| Formula | System | Theory | Remark | Result |
|---|---|---|---|---|
| H-passivated Ge(111) | neutral In atom on Ge's site, in-plane supercell area 1.25 nm² | HSE06-D3(BJ)//r2SCAN+rVV10 | r2SCAN+rVV10 missed its lab check | energy change on moving the substituent from the eighth atomic layer to the outermost layer (negative if favourable) 0.13 eV; energy of segregation from the 8th to the 2nd atomic layer (negative when favoured) 0.02 eV; energy of the substituent in layer 3 relative to layer 8 (negative if favourable) -0.06 eV; ΔE_seg from layer 8 to layer 4 (negative values favour segregation) 0.01 eV; segregation energy from layer 8 to the surface layer, with the site's H released as ½ H2 gas (negative if favorable) -0.08 eV |
| bare c(4×4)β-reconstructed GaAs(001) surface | neutral Si atom on As's site, in-plane supercell area 1.28 nm² | RPBE//r2SCAN+rVV10 | r2SCAN+rVV10 missed its lab check | energy change on moving the substituent from the eighth atomic layer to the outermost layer (negative if favourable) -0.42 eV; segregation energy from the eighth atomic layer to the second atomic layer (a fourfold site next to two anions) (negative if favourable) -0.39 eV; segregation energy from the eighth atomic layer to the second atomic layer (a threefold site next to one anion) (negative if favourable) 0.03 eV; ΔE_seg from layer 8 to layer 4 (negative values favour segregation) 0.17 eV; layer-8-to-layer-6 segregation energy, negative if favored 0.08 eV |